| crystal | case | theory | remark | result |
|---|---|---|---|---|
| V_O + 1H defect complex in a-InGaZnO4 (270 K/ps quench) | avg. over sites | DD-PBE0 | a learned potential made the glass; not checked against measurements; leaves out sites that trap nothing, so probably too deep for the whole film; some of its traps are shallow in r2SCAN, and may ionise in a larger cell | E_CBM - E(1+/1-) -0.19 eV; EC − ε(+1/-1) after any downhill hop in each charge state -0.32 eV |
| non-crystalline Ga-Zn oxide of metal composition Ga:Zn = 2:1 | Ga atom (with a share of the trapped electrons; neighbours O at 1.86, 1.86 and 2.10 Å; nearest metal Ga at 2.38 Å; 2.36 Å from the defect) at interstitial H (charge -1; as a hydroxyl; nearest metals Ga at 2.4 Å, Ga at 2.4 Å, Ga at 2.5 Å, Ga at 2.5 Å and Ga at 2.6 Å) | r²SCAN | a learned potential made the glass; metals trap two of the electrons, and in HSE06 such forms are almost never as stable as charge +1 | change in atomic-sphere s occupancy Δns (same atom, with the defect minus without) 0.11 |